Simulation summary

Calculations on the Si-Si bond-breaking attack of OH⁻(aq) on the Si(SiH3)F2-SiH3 cluster model of silicon (2 further explicit waters, etchant at 1 mol/L, associative path) with ωB97M-V/SMD//B3LYP-D4 (remark: this method missed its lab check) yield a gas-phase electronic part of the Gibbs energy barrier at 25 °C of 43.4 kJ/mol, a continuum solvation part of the Gibbs energy barrier at 25 °C of 5.1 kJ/mol, a zero-point part of the Gibbs energy barrier at 25 °C of -6.5 kJ/mol, a thermal enthalpy part of the Gibbs energy barrier at 25 °C of 0.4 kJ/mol and an entropic (-TΔS) part of the Gibbs energy barrier at 25 °C of -2.2 kJ/mol.
With ωB97M-V/SMD//B3LYP-D4, we obtain for water-induced splitting of the B(OH)2-OSi(OH)3 cluster (borosilicate glass model) at its B-O linkage in aqueous medium (6 further explicit waters, in pure water, associative path) (remark: this method missed its lab check) a gas-phase electronic part of the Gibbs energy barrier at 25 °C of -4.6 kJ/mol, a continuum solvation part of the Gibbs energy barrier at 25 °C of -15.8 kJ/mol, a zero-point part of the Gibbs energy barrier at 25 °C of 4.0 kJ/mol, a thermal enthalpy part of the Gibbs energy barrier at 25 °C of -6.8 kJ/mol and an entropic (-TΔS) part of the Gibbs energy barrier at 25 °C of 64.9 kJ/mol.
With ωB97M-V/SMD//B3LYP-D4, we obtain for neutral Ge–Si bond hydrolysis in Ge(SiH3)(OH)2–SiH3 (SiGe cluster model) in water (6 further explicit waters, in pure water, direct path with no adduct) (remark: this method missed its lab check; ωB97M-V's barriers for Ge and SiGe are far above those from measured etch rates) a gas-phase electronic part of the Gibbs energy barrier at 25 °C of 96.6 kJ/mol, a continuum solvation part of the Gibbs energy barrier at 25 °C of -4.4 kJ/mol, a zero-point part of the Gibbs energy barrier at 25 °C of 5.1 kJ/mol, a thermal enthalpy part of the Gibbs energy barrier at 25 °C of -5.0 kJ/mol and an entropic (-TΔS) part of the Gibbs energy barrier at 25 °C of 59.1 kJ/mol.
With ωB97M-V/SMD//B3LYP-D4, we obtain for the aqueous cleavage of the Si-O bond of Si(OH)3-OAs(OH)2 (a cluster model of arsenic-doped oxide) by HF with HCl (3 further explicit waters, etchant at 1 mol/L, its parts already together, associative path) (remark: this method missed its lab check) a gas-phase electronic part of the Gibbs energy barrier at 25 °C of -73.3 kJ/mol, a continuum solvation part of the Gibbs energy barrier at 25 °C of 51.6 kJ/mol, a zero-point part of the Gibbs energy barrier at 25 °C of 9.8 kJ/mol, a thermal enthalpy part of the Gibbs energy barrier at 25 °C of 0.3 kJ/mol and an entropic (-TΔS) part of the Gibbs energy barrier at 25 °C of 54.5 kJ/mol.
Calculations on the aqueous etch step in which water breaks the Si-H bond of SiH2(SiH3)-H (cluster model for silicon) with the aid of NH3 (3 further explicit waters, etchant at 1 mol/L, associative path) with ωB97M-V/SMD//B3LYP-D4 (remark: this method missed its lab check) yield a gas-phase electronic part of the Gibbs energy barrier at 25 °C of 29.5 kJ/mol, a continuum solvation part of the Gibbs energy barrier at 25 °C of 19.6 kJ/mol, a zero-point part of the Gibbs energy barrier at 25 °C of -3.8 kJ/mol, a thermal enthalpy part of the Gibbs energy barrier at 25 °C of -0.8 kJ/mol and an entropic (-TΔS) part of the Gibbs energy barrier at 25 °C of 47.8 kJ/mol.
Calculations on neutral Cd–Te bond hydrolysis in Cd(OH)(H2O)2–TeH (CdTe cluster model) in water (3 further explicit waters, in pure water, hydrolysis) with ωB97M-V/SMD//B3LYP-D4 (remark: this method missed its lab check; the metal has fewer neighbors than in many solids, so may react far more easily than its film; the metal may hold too few waters; ωB97M-V's barriers on metals are below measured ones) yield a gas-phase electronic part of the Gibbs energy barrier at 25 °C of 124.2 kJ/mol, a continuum solvation part of the Gibbs energy barrier at 25 °C of -55.8 kJ/mol, a zero-point part of the Gibbs energy barrier at 25 °C of -7.4 kJ/mol, a thermal enthalpy part of the Gibbs energy barrier at 25 °C of 1.9 kJ/mol and an entropic (-TΔS) part of the Gibbs energy barrier at 25 °C of -4.7 kJ/mol.
Calculations on the aqueous cleavage of the Sc-O bond of ScCl2(H2O)-OSc(OH)2(H2O) (a cluster model of Sc2O3) by H2O2 (keeping its O-O bond) (3 further explicit waters, etchant at 1 mol/L, a path on which the metal first binds the new group) with ωB97M-V/SMD//B3LYP-D4 (remark: this method missed its lab check; the metal has fewer neighbors than in many solids, so may react far more easily than its film; the metal may hold too few waters; ωB97M-V's barriers on metals are below measured ones; forms with a further bridge, which can be much lower, were left out) yield a gas-phase electronic part of the Gibbs energy barrier at 25 °C of -87.8 kJ/mol, a continuum solvation part of the Gibbs energy barrier at 25 °C of 145.2 kJ/mol, a zero-point part of the Gibbs energy barrier at 25 °C of -5.2 kJ/mol, a thermal enthalpy part of the Gibbs energy barrier at 25 °C of -2.6 kJ/mol and an entropic (-TΔS) part of the Gibbs energy barrier at 25 °C of 4.3 kJ/mol.
With ωB97M-V/SMD//B3LYP-D4, we obtain for the aqueous oxidation of the Si-H bond of SiH2(CH3)-H (a cluster model of hydrogen-rich SiC or SiCO) by peracetic acid (3 further explicit waters, etchant at 1 mol/L, multistep oxidation) (remark: this method missed its lab check) a gas-phase electronic part of the Gibbs energy barrier at 25 °C of 151.6 kJ/mol, a continuum solvation part of the Gibbs energy barrier at 25 °C of -49.5 kJ/mol, a zero-point part of the Gibbs energy barrier at 25 °C of -2.6 kJ/mol, a thermal enthalpy part of the Gibbs energy barrier at 25 °C of 0.9 kJ/mol and an entropic (-TΔS) part of the Gibbs energy barrier at 25 °C of 41.5 kJ/mol.